With MACE-MPA-0+D3(BJ) (machine-learned potential), we obtain for Ge2N2O (Imm2) (-0.8% biaxial strain in the (001) plane) an energy relative to the unstrained cell of 1.052 meV/atom and a mean in-plane stress, positive in tension of -1.542 GPa.
Calculations on Pd (biaxially strained by +1.6% in the (110) plane, cell otherwise fixed) with GFN1-xTB (tight binding) yield an energy relative to the unstrained cell of 8.217 meV/atom and a mean in-plane stress, positive in tension of 4.548 GPa.
Calculations on the cesium potassium palladium germanide CsKPdGe2 (P-6m2, #187) (under biaxial strain of +1% in the (10-10) plane) with SOGGA yield an energy relative to the unstrained cell of 2.007 meV/atom and a mean in-plane stress, positive in tension of 0.820 GPa.
Calculations on RbNaMgO2 (C2/c) (+3% biaxial strain in the (001) plane, other dimensions held) with r2SCAN+D3(BJ) yield an energy relative to the unstrained cell of 10.98 meV/atom and a mean in-plane stress, positive in tension of 3.486 GPa.
With PBEsol, we obtain for the calcium oxide CaO (P63/mmc, #194) (under biaxial strain of +0.75% in the (0001) plane) an energy relative to the unstrained cell of 1.276 meV/atom and a mean in-plane stress, positive in tension of 1.998 GPa.
With PET-OMat-S (machine-learned potential), we obtain for intermetallic Ni2AuGa (P4/mmm, #123) (under biaxial strain of -1.2% in the (001) plane) an energy relative to the unstrained cell of 2.139 meV/atom and a mean in-plane stress, positive in tension of -2.209 GPa.
With PBEsol, we obtain for chalcopyrite CuAlS2 (I-42d) (+3% uniaxial strain along [001]) an energy relative to the unstrained cell of 3.263 meV/atom and a uniaxial stress, positive in tension of 1.998 GPa.
With PET-MAD-S 1.6 (machine-learned potential), we obtain for ordered Rb0.5K0.5AuSe0.5S0.5 (Amm2, #38) (under biaxial strain of +0.5% in the (001) plane) an energy relative to the unstrained cell of 0.134 meV/atom and a mean in-plane stress, positive in tension of 0.140 GPa.
Calculations on MoSi2-type AlAu2 (under biaxial strain of +2% in the (110) plane) with mBEEF (remark: doubtful) yield an energy relative to the unstrained cell of 7.565 meV/atom.
Calculations on the hafnium platinum silicide HfPtSi (F-43m, #216) (ε_[001] = +1%, uniaxial) with r2SCAN yield an energy relative to the unstrained cell of 0.857 meV/atom and a uniaxial stress, positive in tension of 1.486 GPa.
Calculations on Zn2SiO4 (I-42m, #121) (+1% strain along [001], no Poisson relaxation) with rigid-ion Morse (force field) yield an energy relative to the unstrained cell of 0.502 meV/atom and a uniaxial stress, positive in tension of 1.300 GPa.
Calculations on Bi3SbSe2Te4 (R3m) (-0.75% uniaxial strain along [1-100]) with rVV10 yield an energy relative to the unstrained cell of 0.288 meV/atom and a uniaxial stress, positive in tension of -0.366 GPa.
Calculations on the potassium sodium gold phosphide KNa2Au3P2 (R-3m, #166) (applied [1-100]–[0001] shear of +1.5%) with rev-vdW-DF2 yield an energy relative to the unstrained cell of 0.170 meV/atom and a shear stress of 0.279 GPa.
With PET-OMAD-S (machine-learned potential), we obtain for Cu2ZnSnS4 (I-4) (+3.6% biaxial strain in the (001) plane, other dimensions held) an energy relative to the unstrained cell of 23.23 meV/atom and a mean in-plane stress, positive in tension of 4.910 GPa.
Calculations on cubic antiperovskite PbSr3O (under biaxial strain of +1% in the (110) plane) with AM05 yield an energy relative to the unstrained cell of 1.752 meV/atom and a mean in-plane stress, positive in tension of 1.039 GPa.
With r2SCAN, we obtain for the magnesium zinc nitride Mg2ZnN2 (I4/mmm, #139) (ε_[100] = +2%, uniaxial) an energy relative to the unstrained cell of 3.571 meV/atom and a uniaxial stress, positive in tension of 4.857 GPa.